DFT results

Crystal, Space group, Case, Method, Remark, Result
Sr2YIrO6, P21/c, (111) surface, DFT-r2SCAN, perhaps lowered by a distortion, surface energy 1.3 J/m²
olivine-type sodium lutetium germanate, -, -, r2SCAN0, -, magnetic moment 0.0 μB per atom
Ag2CdSiS4, Pc, -, "HSE06, on the structure from r2SCAN", -, electronic permittivity in HSE06 5.36
RbIn5S8, C2/m, -, r2SCAN+rVV10, -, magnetic moment 0.0 μB per atom
thulium(III) telluride, Fddd, -, DFT-r2SCAN, -, formation energy -1.6 eV per atom
AlGeTe3, P-31m, "temperature: 300, mass of: Al, mass: 114.8", "Boltzmann equation in r2SCAN+rVV10, with Al's mass set to 114.8", -, "mean lattice thermal conductivity at 300 K by the Boltzmann equation in r2SCAN, with one element's mass changed 2.84 W/(m K); lattice thermal conductivity in its best direction at 300 K by the Boltzmann equation in r2SCAN, with one element's mass changed 3.81 W/(m K); lattice thermal conductivity in its worst direction at 300 K by the Boltzmann equation in r2SCAN, with one element's mass changed 0.92 W/(m K); ratio of the best direction's lattice thermal conductivity to the worst's at 300 K by the Boltzmann equation in r2SCAN, with one element's mass changed 4.12; mean lattice thermal conductivity with one isotope of each element at 300 K by the Boltzmann equation in r2SCAN, with one element's mass changed 2.88 W/(m K); mean width of the phonons, as a share of their frequency, at 300 K by the Boltzmann equation in r2SCAN, with one element's mass changed 1.87 %"
Zn2TeSe, R3m, temperature: 300, Boltzmann equation in PBEsol, -, "mean lattice thermal conductivity at 300 K by the Boltzmann equation in PBEsol 11.01 W/(m K); lattice thermal conductivity in its worst direction at 300 K by the Boltzmann equation in PBEsol 10.47 W/(m K); ratio of the best direction's lattice thermal conductivity to the worst's at 300 K by the Boltzmann equation in PBEsol 1.08; mean width of the phonons, as a share of their frequency, at 300 K by the Boltzmann equation in PBEsol 1.16 %; share of the lattice thermal conductivity that is tunnelling between modes at 300 K by the Boltzmann equation in PBEsol 0.71 %"
Ag2CdGeTe2Se2, C2, (130) surface plane, DFT-r2SCAN, perhaps lowered by a distortion, surface energy 0.3 J/m²
La3In5O12, Ia-3d, -, DFT-HSE06, -, calculated least direct gap 3.67 eV
CsHg3Bi, Cmcm, (101) surface plane, r2SCAN+rVV10, -, surface energy 0.4 J/m²
Rh2HfSi, Cmcm, -, "r2SCAN, for the best-conducting or the mean polarisation", above a zero of ε1 at 1.22 eV that is too damped to count, energy of the lowest plasmon for the best-conducting or the mean polarisation 20.45 eV
Cd2SnGeP4, I-4, -, a fit to the RPA's screening (on r2SCAN's bands), -, inverse range of the screening 1.21 Å⁻¹
HfRh2, Pnma, -, DFT-r2SCAN, -, shear modulus 67 GPa; Young's modulus 182 GPa
AgNiCo3O8, C2/m, -, Boltzmann equation in r2SCAN+U, -, "share of the lattice thermal conductivity that is tunnelling between modes at 300 K by the Boltzmann equation in r2SCAN+U 3.39 %; mean width of the phonons, as a share of their frequency, in r2SCAN+U at 300 K 1.0 %"
SrPt6P2, Pa-3, -, DFT-r2SCAN, -, ratio of the second-greatest to the greatest of the three principal plasma energies 1; share of sunlight that a flat surface absorbs 45 %; transmittance of daylight through a film 10 nm thick 27 %; plasmonic quality −ε1/ε2 at 532 nm 0.00; reflectance at 532 nm 47 %; contrast of the reflectance between polarisations at 532 nm 0 points
NbMo2O6, P42/mnm, (110) surface plane, DFT-r2SCAN, -, ionization energy 5.2 eV
LaGaBiSb, C2221, -, r2SCAN+rVV10, -, volume 29 Å³ per atom
FeB-type YPt, -, -, optB86b-vdW, -, magnetic moment 0.0 μB per atom
Ti2CN, R-3m, -, DFT-PBEsol, -, logarithmic mean energy of the phonons that couple 44.8 meV; London penetration depth without defects 38 nm; coherence length without defects 419 nm; spread of the superconducting gap over the Fermi surface 55 %; product of λ and the phonons' mean square energy 1225 meV²
Pd4AuCd, C2/m, -, DFT-r2SCAN, -, magnetic moment 0.0 μB per atom
SnAsS, P-1, -, r2SCAN+rVV10, -, lattice thermal conductivity in its best direction at 300 K by the Boltzmann equation in r2SCAN 6.26 W/(m K)
beta-Si3N4, P63/m, -, "G0W0 from r2SCAN, before the exciton", -, "calculated band gap by G0W0, before the exciton 6.74 eV"
HfMoP, P4/nmm, -, "Eliashberg theory (on r2SCAN's linear response, with PBEsol's spin-orbit correction)", -, "product of λ and the phonons' mean square energy in r2SCAN, with any correction for spin-orbit coupling 150 meV²; logarithmic mean energy of the phonons that couple in r2SCAN, with any correction for spin-orbit coupling 15.6 meV"
Th5As4Te, C2/m, -, r2SCAN+rVV10, -, bulk modulus 102 GPa